Simulation summary

Calculations on Ga on W's site in 2H-WS2 (space group P63/mmc) (in the growth that favours it most) with r²SCAN+rVV10 with HSE06 band edges (remark: further charges may be stable) yield a formation energy with Fermi level at valence band top (charge +1) of 4.24 eV, a formation energy with Fermi level at valence band top (charge 0) of 3.92 eV and a formation energy with Fermi level at valence band top (charge -1) of 4.42 eV. Calculations on V_Ge in MgGeTe₂ (space group R3̄m) (at the allowed chemical potentials that minimize its formation energy) with r²SCAN+rVV10 with HSE06 band edges (remark: further charges may be stable; Its formation energy is below zero at every Fermi level, so either the crystal takes up this defect in bulk, or a competing phase that would limit it isn't listed) yield a formation energy with Fermi level at valence band top (charge 0) of -0.16 eV, a formation energy with Fermi level at valence band top (charge -1) of -0.15 eV and a formation energy with Fermi level at valence band top (charge -2) of -0.15 eV. Calculations on Kᵢ in K₂GeSe₃ (space group P1̄) (at the allowed chemical potentials that minimize its formation energy) with r²SCAN+rVV10 with HSE06 band edges yield a formation energy with Fermi level at valence band top (charge +1) of 0.36 eV. Calculations on Sn_In in CuPt-ordered InAs₀.₅P₀.₅ (3a position (0, 0, 0), optimal growth conditions for forming this defect) with r²SCAN+rVV10 with HSE06 band edges yield a formation energy with Fermi level at valence band top (charge +1) of -0.62 eV and a formation energy with Fermi level at valence band top (charge 0) of 0.21 eV. With r²SCAN+rVV10 with HSE06 band edges, we obtain for F_Te in CuMgInTe₃ (space group Cm) (2a position (0.84, 0, 0.6), optimal growth conditions for forming this defect) a formation energy with Fermi level at valence band top (charge +1) of 1.41 eV, a formation energy with Fermi level at valence band top (charge 0) of 1.98 eV and a formation energy with Fermi level at valence band top (charge -1) of 2.70 eV. Calculations on Zr_Y in Y₅ScN₆ (space group C2/m) (at (0, 0.34, 0), Wyckoff 4g, synthesis conditions most conducive to this defect) with r²SCAN with HSE06 band edges (remark: Its formation energy is below zero at every Fermi level, so either the crystal takes up this defect in bulk, or a competing phase that would limit it isn't listed) yield a formation energy with Fermi level at valence band top (charge +1) of -1.38 eV and a formation energy with Fermi level at valence band top (charge 0) of -0.31 eV. With r²SCAN+rVV10 with HSE06 band edges, we obtain for interstitial S in Sr4SeS3 (space group C2/m) (in the growth that favours it most) a formation energy with Fermi level at valence band top (charge +2) of 1.39 eV, a formation energy with Fermi level at valence band top (charge +1) of 1.24 eV, a formation energy with Fermi level at valence band top (charge 0) of 1.68 eV, a formation energy with Fermi level at valence band top (charge -1) of 5.07 eV and a formation energy with Fermi level at valence band top (charge -2) of 7.76 eV. With r²SCAN+rVV10 with HSE06 band edges, we obtain for Sn_Bi in BaBi₂O₄ (space group C2/m) (Wyckoff 4i, x = 0.43, y = 0, z = 0.74, growth conditions giving the defect its lowest formation energy) a formation energy with Fermi level at valence band top (charge +1) of -0.39 eV, a formation energy with Fermi level at valence band top (charge 0) of 2.12 eV and a formation energy with Fermi level at valence band top (charge -1) of 3.99 eV. With r²SCAN with HSE06 band edges, we obtain for V_Zn in ordered Mg₀.₂₅Zn₀.₇₅Se (space group I4̄2m) (4d site at (0, 0.5, 0.25), at the chemical potential limit giving the lowest defect formation energy) (remark: further charges may be stable) a formation energy with Fermi level at valence band top (charge +2) of 1.48 eV, a formation energy with Fermi level at valence band top (charge 0) of 2.37 eV, a formation energy with Fermi level at valence band top (charge -1) of 2.72 eV and a formation energy with Fermi level at valence band top (charge -2) of 4.04 eV. Calculations on S_Cd in Cd₃TeS₂ (space group Fdd2) (16b lattice site, (x, y, z) = (0.02, 0.08, 0.51), growth limit where this defect forms most easily) with r²SCAN+rVV10 with HSE06 band edges (remark: further charges may be stable) yield a formation energy with Fermi level at valence band top (charge +2) of 2.08 eV, a formation energy with Fermi level at valence band top (charge +1) of 2.20 eV, a formation energy with Fermi level at valence band top (charge 0) of 2.42 eV, a formation energy with Fermi level at valence band top (charge -1) of 3.63 eV and a formation energy with Fermi level at valence band top (charge -2) of 5.15 eV. With r²SCAN with HSE06 band edges, we obtain for Hᵢ in La₃AlO₆ (space group Cmc2₁) (at the allowed chemical potentials that minimize its formation energy) a formation energy with Fermi level at valence band top (charge +1) of -2.09 eV and a formation energy with Fermi level at valence band top (charge -1) of 5.11 eV. Calculations on Nb_W in ordered W₀.₅Mo₀.₅S₂ (space group P6̄m2) (at the allowed chemical potentials that minimize its formation energy) with r²SCAN+rVV10 with HSE06 band edges yield a formation energy with Fermi level at valence band top (charge 0) of 0.35 eV and a formation energy with Fermi level at valence band top (charge -1) of 0.44 eV. With r²SCAN with HSE06 band edges, we obtain for N_Sb in half-Heusler yttrium platinum antimonide (at the allowed chemical potentials that minimize its formation energy) a formation energy with Fermi level at valence band top (charge +1) of 5.27 eV, a formation energy with Fermi level at valence band top (charge 0) of 4.33 eV, a formation energy with Fermi level at valence band top (charge -1) of 4.51 eV, a formation energy with Fermi level at valence band top (charge -3) of 6.19 eV and a formation energy with Fermi level at valence band top (charge -4) of 7.35 eV. With r²SCAN+rVV10 with HSE06 band edges, we obtain for interstitial H in K2ThSeS2 (space group C2/m) (in the growth that favours it most) a formation energy with Fermi level at valence band top (charge +1) of -0.23 eV, a formation energy with Fermi level at valence band top (charge 0) of 2.48 eV and a formation energy with Fermi level at valence band top (charge -1) of 3.95 eV. With r²SCAN with HSE06 band edges, we obtain for Li_Si in wurtz-stannite Li₂CdSiS₄ (at the allowed chemical potentials that minimize its formation energy) a formation energy with Fermi level at valence band top (charge +3) of -0.17 eV, a formation energy with Fermi level at valence band top (charge +2) of 0.35 eV, a formation energy with Fermi level at valence band top (charge +1) of 1.05 eV, a formation energy with Fermi level at valence band top (charge 0) of 3.04 eV, a formation energy with Fermi level at valence band top (charge -1) of 4.39 eV and a formation energy with Fermi level at valence band top (charge -2) of 6.92 eV. Calculations on In_Ga in chalcopyrite In₀.₅Ga₀.₅P (at the allowed chemical potentials that minimize its formation energy) with r²SCAN with HSE06 band edges yield a formation energy with Fermi level at valence band top (charge 0) of 0.09 eV. Calculations on Al on Ti's site in HfTiO4 (space group I41/a) (in the growth that favours it most) with r²SCAN with HSE06 band edges yield a formation energy with Fermi level at valence band top (charge +1) of 0.70 eV, a formation energy with Fermi level at valence band top (charge 0) of 1.49 eV and a formation energy with Fermi level at valence band top (charge -1) of 2.32 eV. With r²SCAN with HSE06 band edges, we obtain for Zr_Rh in NaRhZrO₄ (space group Imma) (at the allowed chemical potentials that minimize its formation energy) a formation energy with Fermi level at valence band top (charge +1) of -1.10 eV, a formation energy with Fermi level at valence band top (charge 0) of 0.85 eV and a formation energy with Fermi level at valence band top (charge -1) of 3.09 eV. With r²SCAN+rVV10 with HSE06 band edges, we obtain for O_I in thorium nitride iodide (space group P4/nmm) (at the allowed chemical potentials that minimize its formation energy) a formation energy with Fermi level at valence band top (charge +1) of 2.29 eV and a formation energy with Fermi level at valence band top (charge -1) of 4.29 eV. Calculations on Te_Cd in hexagonal cadmium telluride (at the allowed chemical potentials that minimize its formation energy) with r²SCAN+rVV10 with HSE06 band edges yield a formation energy with Fermi level at valence band top (charge +2) of 0.90 eV, a formation energy with Fermi level at valence band top (charge +1) of 1.00 eV, a formation energy with Fermi level at valence band top (charge 0) of 1.42 eV, a formation energy with Fermi level at valence band top (charge -1) of 2.79 eV and a formation energy with Fermi level at valence band top (charge -2) of 4.19 eV. With r²SCAN with HSE06 band edges, we obtain for interstitial S in Al2CS (space group P-4m2) (in the growth that favours it most) (remark: further charges may be stable) a formation energy with Fermi level at valence band top (charge +3) of 3.15 eV and a formation energy with Fermi level at valence band top (charge +2) of 2.96 eV. Calculations on Sc_In in zincblende indium arsenide (space group F4̄3m) (at the allowed chemical potentials that minimize its formation energy) with r²SCAN+rVV10 with HSE06 band edges yield a formation energy with Fermi level at valence band top (charge 0) of 1.26 eV. Calculations on Sb_Ge in germanium diselenide (space group Fdd2) (16b lattice site, (x, y, z) = (0.12, 0.14, -0.02), growth limit where this defect forms most easily) with r²SCAN+rVV10 with HSE06 band edges yield a formation energy with Fermi level at valence band top (charge +1) of -0.12 eV, a formation energy with Fermi level at valence band top (charge 0) of 1.08 eV and a formation energy with Fermi level at valence band top (charge -1) of 2.55 eV. With r²SCAN with HSE06 band edges, we obtain for V_Al in ordered Ga₀.₇₅Al₀.₂₅P (space group I4̄2m) (at the allowed chemical potentials that minimize its formation energy) (remark: further charges may be stable) a formation energy with Fermi level at valence band top (charge +3) of 1.26 eV, a formation energy with Fermi level at valence band top (charge +2) of 1.86 eV, a formation energy with Fermi level at valence band top (charge +1) of 2.32 eV, a formation energy with Fermi level at valence band top (charge -1) of 4.66 eV, a formation energy with Fermi level at valence band top (charge -2) of 5.47 eV and a formation energy with Fermi level at valence band top (charge -3) of 7.02 eV. With r²SCAN with HSE06 band edges, we obtain for O vacancy in K4SnO4 (space group P-1) (site 2i at 0.03 0.8 0.88, in the growth that favours it most) (remark: further charges may be stable) a formation energy with Fermi level at valence band top (charge +2) of -3.99 eV, a formation energy with Fermi level at valence band top (charge +1) of -1.66 eV and a formation energy with Fermi level at valence band top (charge 0) of 0.49 eV. Calculations on Dy_Ca in orthorhombic calcium bismuth tantalate (at the allowed chemical potentials that minimize its formation energy) with r²SCAN with HSE06 band edges (remark: further charges may be stable) yield a formation energy with Fermi level at valence band top (charge +1) of -2.62 eV. With r²SCAN+rVV10 with HSE06 band edges, we obtain for Sn on Ca's site in CaSn2F6 (space group P-1) (in the growth that favours it most) (remark: further charges may be stable) a formation energy with Fermi level at valence band top (charge 0) of 0.42 eV. With r²SCAN with HSE06 band edges, we obtain for B_Si in K₆Si₂O₇ (space group P2₁/c) (at the allowed chemical potentials that minimize its formation energy) a formation energy with Fermi level at valence band top (charge +1) of 0.71 eV, a formation energy with Fermi level at valence band top (charge 0) of 0.84 eV and a formation energy with Fermi level at valence band top (charge -1) of 3.38 eV. With r²SCAN with HSE06 band edges, we obtain for V_Ta in M-yttrium tantalate (space group C2/c) (at the allowed chemical potentials that minimize its formation energy) (remark: further charges may be stable) a formation energy with Fermi level at valence band top (charge -3) of 12.88 eV and a formation energy with Fermi level at valence band top (charge -5) of 17.85 eV. Calculations on V_Mg in MgBeSe₂ (space group I4̄2d) (at the allowed chemical potentials that minimize its formation energy) with r²SCAN with HSE06 band edges (remark: further charges may be stable) yield a formation energy with Fermi level at valence band top (charge +2) of 0.72 eV, a formation energy with Fermi level at valence band top (charge 0) of 2.14 eV, a formation energy with Fermi level at valence band top (charge -1) of 2.86 eV and a formation energy with Fermi level at valence band top (charge -2) of 4.65 eV. With r²SCAN+rVV10 with HSE06 band edges, we obtain for P_Si in Tl₂SiS₃ (space group P1̄) (at the allowed chemical potentials that minimize its formation energy) a formation energy with Fermi level at valence band top (charge +1) of -0.63 eV, a formation energy with Fermi level at valence band top (charge 0) of 1.22 eV and a formation energy with Fermi level at valence band top (charge -1) of 2.21 eV. With r²SCAN with HSE06 band edges, we obtain for Ni on V's site in Ba2VN3 (space group Cmce) (in the growth that favours it most) a formation energy with Fermi level at valence band top (charge -3) of 7.77 eV.